DFT results

SrPbHf2S5O (No. 44); r2SCAN (remark: doubtful: the cell and its end members may not have kept one structure); energy of mixing from SrPbHf2O6 and SrPbHf2S6 in the Imm2 structure 47.50 meV/atom